DFT results

Within DFT-r2SCAN, the (10-10) surface of IrAl3 [P63/mmc] (Na3As-type structure, 18.5 Å slab, relaxed in the 1×1 cell, a cut that shares one atomic plane's atoms between the two sides, with Al outermost on both sides) is found to have a vacuum work function of 3.74 eV.
Within DFT-r2SCAN, the (111) surface of TaIr$_3$ [Pm$\bar{3}$m, #221] (L1₂ structure, 15.7-Å-thick slab relaxed in the 1×1 cell, cleavage between layers separated by 2.25 Å, mixed Ir/Ta outer layers on both sides) is found to have a vacuum work function of 5.35 eV.
The (20-21) surface of Co [P63/mmc] (unreconstructed, terrace ending in a close pair of planes, vicinal to (10-11), second lowest-energy edge termination in PBEsol, whose least coordinated atom is Co with 6 neighbours) was studied in LDA on rescaled PBEsol geometries (remark: not checked against measurements), where its vacuum work function equals 4.86 eV. Measurements on Co (phase not stated) find a work function of 5 eV (clean surface in vacuum).
Within r²SCAN+rVV10, Au(111) under 3% of biaxial tension is found to have a vacuum work function of 5.10 eV.
Cleavage fracture along a (111) sheet of B_i defects in Ir (iridium) [Fm$\bar{3}$m, #225] (B coverage 3.91 atoms nm⁻² or 1 per 4 primitive 1×1 cells, no net cell charge, cleavage through a 2.22 Å interlayer gap, B on the relaxed free surface after separation) was studied in DFT-r2SCAN, where its vacuum work function (of the face with B) equals 5.51 eV.
The (111) surface of Cu3Au [Pm-3m] (L12 structure, 17.2 Å slab, relaxed in the 1×1 cell, cut between atomic planes 2.16 Å apart, with Cu and Au outermost on both sides) was studied in DFT-r2SCAN, where its vacuum work function equals 4.94 eV.
Within DFT-r2SCAN, the (111) surface of BeCu [Pm$\bar{3}$m, #221] (slab with a stepped cut, 15.4 Å thick, in-plane periodicity 3.78 Å by 6.54 Å) is found to have a vacuum work function of 4.45 eV.
A triangular Ti_6 island on the (0001) face of Ti (titanium) [P6$_3$/mmc, #194] (6×6 cell, unreconstructed, 1 ML high in bulk stacking, all edges B steps (triangular microfacets)) was studied in DFT-PBEsol, where its vacuum work function equals 3.90 eV.
Cleavage through a sheet of Fe on Mo sites in the (001) plane of MoSi2 [I4/mmm] (C11b structure, 2.44 Fe per nm² or 1 per 4 primitive cells of the plane, neutral cell, cut between atomic planes 1.33 Å apart, with Si outermost on both sides, with Fe on the relaxed surface after cleaving) was studied in DFT-r2SCAN, where its vacuum work function (of the face with Fe) equals 4.69 eV.
Within DFT-r2SCAN, cleavage fracture on a (111) plane decorated with Hf_Co substitutional defects in CoSi$_2$ (cobalt disilicide) [Fm$\bar{3}$m, #225] (fluorite prototype, 2.05 Hf/nm² or 1 per 4 primitive cells in the plane, uncharged cell, cleavage between planes with d = 1.53 Å, Si outermost on both fracture surfaces, Hf on the surface once the cleaved slab is relaxed) is found to have a vacuum work function (of the face with Hf) of 4.64 eV.
The (001) surface of NiGe (nickel germanide) [Pnma, #62] (MnP-type structure, axes b < a < c, 17.4 Å slab, cut between atomic planes 1.00 Å apart, with Ge outermost on both sides, reconstructed in a cell of 5.31 × 6.91 Å) was studied in DFT-r2SCAN, where its vacuum work function equals 4.53 eV.
Within r²SCAN+rVV10, Ti-alloyed Al(111), with a top-layer Ti fraction of 0.25 (remark: the added element's arrangement is assumed) is found to have a vacuum work function of 4.19 eV.